DFT results

[r²SCAN] silicon (Si), complex of substitutional arsenic and substitutional antimony, in the q = 0 charge state (remark: such values missed their lab check; one k-point can split like atoms by about 0.3 eV; the frozen core may make Si's shifts 10 to 20% too large): initial-state Si 2p binding-energy shift from the perfect crystal (mean over 3 atoms 2.6 Å from the defect's centre) = 0.31 eV, initial-state Si 2p binding-energy shift from the perfect crystal (mean over 3 atoms 3.7 Å from the defect's centre) = 0.11 eV, initial-state Si 2p binding-energy shift from the perfect crystal (mean over 2 atoms 3.9 Å from the defect's centre) = 0.10 eV, initial-state Si 2p binding-energy shift from the perfect crystal (mean over 3 atoms 4.2 Å from the defect's centre) = -0.06 eV, initial-state Si 2p binding-energy shift from the perfect crystal (mean over 3 atoms 4.8 Å from the defect's centre) = -0.01 eV, initial-state Si 2p binding-energy shift from the perfect crystal (mean over 3 atoms 6.2 Å from the defect's centre) = -0.15 eV
[r²SCAN] alpha-quartz silicon dioxide (space group P3_221), complex of a nitrogen-on-oxygen substitution and sodium at an interstitial site, in the q = 0 charge state (remark: such values missed their lab check; the frozen core may make Si's shifts 10 to 20% too large): initial-state Si 2p binding-energy shift from the perfect crystal (one atom 2.0 Å from the defect's centre) = -1.03 eV, initial-state Si 2p binding-energy shift from the perfect crystal (one atom 2.3 Å from the defect's centre) = -1.17 eV, initial-state Si 2p binding-energy shift from the perfect crystal (one atom 3.2 Å from the defect's centre) = 0.07 eV, initial-state Si 2p binding-energy shift from the perfect crystal (one atom 3.5 Å from the defect's centre) = 0.35 eV
[r²SCAN] 4H-silicon carbide, complex of carbon on the silicon site and hydrogen at an interstitial site, 4H structure, charge state +1, at the silicon site coordinated by 4 carbon atoms at 1.88 to 1.89 Å (remark: such values missed their lab check; the frozen core may make Si's shifts 10 to 20% too large): initial-state Si 2p binding-energy shift from the perfect crystal (mean over 3 atoms 2.9 Å from the defect's centre) = 0.14 eV, initial-state Si 2p binding-energy shift from the perfect crystal (mean over 5 atoms 3.0 Å from the defect's centre) = 0.57 eV, initial-state Si 2p binding-energy shift from the perfect crystal (mean over 3 atoms 3.3 Å from the defect's centre) = 0.56 eV
[r²SCAN] beta-silicon nitride, tantalum-on-silicon substitution, in the q = +1 charge state (remark: such values missed their lab check; the frozen core may make Si's shifts 10 to 20% too large): initial-state Si 2p binding-energy shift from the perfect crystal (mean over 2 atoms 3.0 Å from the defect's centre, the lower in value of 2 sorts there) = 0.50 eV, initial-state Si 2p binding-energy shift from the perfect crystal (one atom 3.0 Å from the defect's centre, the higher in value of 2 sorts there) = 0.63 eV, initial-state Si 2p binding-energy shift from the perfect crystal (mean over 2 atoms 3.1 Å from the defect's centre) = 0.59 eV, initial-state Si 2p binding-energy shift from the perfect crystal (one atom 3.2 Å from the defect's centre, the lower in value of 2 sorts there) = 0.46 eV, initial-state Si 2p binding-energy shift from the perfect crystal (mean over 2 atoms 3.2 Å from the defect's centre, the higher in value of 2 sorts there) = 0.60 eV
[r²SCAN] Si2N2O (space group Cmc21), Sb on Si's site, charge -1 (remark: such values missed their lab check): initial-state Si 2p binding-energy shift from the perfect crystal (one atom 3.0 Å from the defect's centre, the highest in value of 3 sorts there) = -0.67 eV, initial-state N 1s binding-energy shift from the perfect crystal (one atom 3.0 Å from the defect's centre) = -0.44 eV, initial-state Si 2p binding-energy shift from the perfect crystal (one atom 3.1 Å from the defect's centre) = -1.03 eV, initial-state O 1s binding-energy shift from the perfect crystal (one atom 3.1 Å from the defect's centre) = -0.52 eV, initial-state Si 2p binding-energy shift from the perfect crystal (mean over 2 atoms 3.3 Å from the defect's centre) = -0.80 eV, initial-state N 1s binding-energy shift from the perfect crystal (one atom 3.4 Å from the defect's centre) = -0.30 eV
[r²SCAN] zinc-blende Si0.5Ge0.5 (space group F-43m), nitrogen-on-silicon substitution, ordered alloy, charge state +1 (remark: such values missed their lab check; one k-point can split like atoms by about 0.3 eV; the frozen core may make Si's shifts 10 to 20% too large): initial-state Si 2p binding-energy shift from the perfect crystal (mean over 12 atoms 3.8 Å from the defect's centre) = 0.29 eV